First-principles data

C1 Mo2 Zr1 (space group P6_3/mmc) by PET-OMat-S (machine-learned potential) (remark: without LO-TO splitting) -> highest phonon wavenumber at q = 0 (without LO–TO splitting) 596 cm^-1
Cs1 Cu1 K4 O2 Se1 (space group P4/mmm), -0.75% uniaxial strain along [001] by GGA-PBEsol (remark: without LO-TO splitting) -> highest phonon wavenumber at q = 0 (without LO–TO splitting) 637 cm^-1
RbLi2H3 (space group Immm) by r²SCAN -> directional harmonic mean hole mass ⟨1/m_h*⟩⁻¹ 0.515 m₀
As1 B2 Sb1 (space group R3m) by GGA-PBEsol -> V/N 16 Å3/atom
Au1 Mg1 Sc2 (space group Fm-3m) by r²SCAN -> V/N 20 Å3/atom
Hg2InAlF4 (space group P1) by GGA-PBEsol -> bulk modulus B_0 8 GPa
Ga5 Mo1 Sc2 (space group I4mm) by PET-OMat-S (machine-learned potential) -> bulk modulus B_0 97 GPa
RbTaF6 (rubidium hexafluorotantalate) (space group Fm-3m) by SG4 -> V/N 27 Å3/atom
H2CdO2 (space group Cm) by GGA-PBEsol -> theoretical minimum direct energy gap 1.682 eV
Co2 Cs1 P2 (space group I4/mmm), -0.8% uniaxial strain along [001] by GGA-PBEsol -> DOS near E_F (about ±0.2 eV) 0.445 states/eV per atom, E_strained − E_unstrained 0.321 meV/atom, uniaxial tensile stress (negative in compression) -0.626 GPa
ordered Mg0.5Zn0.5Se (space group P-4m2), 2 + 2 superlattice by PET-OMAD-S (machine-learned potential) -> isotropic average of the lattice thermal conductivity tensor at 300 K 9.982 W/m·K, lattice contribution to the thermal conductivity normal to the c axis at 300 K 11.08 W/m·K, lattice thermal conductivity in the c direction at 300 K 7.792 W/m·K, Tr(κ_L)/3 at 300 K with zero isotopic mass variance 10.37 W/m·K
Cd2 Sc1 (space group P6/mmm), on the lattice of ScZn2 by LDA -> DOS near E_F (about ±0.2 eV) 0.710 states/eV per atom, average v_F 4.541 10⁵ m/s
Ba2 F6 Zn1 (space group P-3m1), -0.75% uniaxial strain along [0001] by r²SCAN -> average lateral strain 0.249 %
Mg1 P1 Pt1 (space group P-6m2), on the lattice of MgNiP by HSE -> DOS near E_F (about ±0.2 eV) 0.234 states/eV per atom, average v_F 11.90 10⁵ m/s
CdIr2Sn2 (space group P-3m1) by HISS -> bulk modulus B_0 161 GPa
Sn3S2Se4 (space group Cm), +0.5% biaxial strain in the (001) plane by rVV10 -> V/N 26 Å3/atom